Calculated properties

Task: estimate the r2SCAN meta-GGA result for O on P's site next to a vacancy of Ga in zinc-blende GaP (F-43m).
Answer: (0/-) thermodynamic transition level above the valence band edge 0.35 eV and (-/2-) thermodynamic transition level above the valence band edge 0.62 eV

Task: estimate the r2SCAN meta-GGA result for the (100) surface of BaNd2PtO5 (P4/mbm) (ending in Nd over 2 O) (remark: The ionisation energy lies outside the usual range, so it may be wrong).
Answer: E_surf 1.7 J m⁻²